We ran GGA-PBEsol on zinc-blende CdTe in #216 (+1.6% strain along [110], no Poisson relaxation) and found that its calculated band gap is 0.57 eV. As measured, unstrained CdTe (F-43m) has a band gap of 1.45 eV (bulk).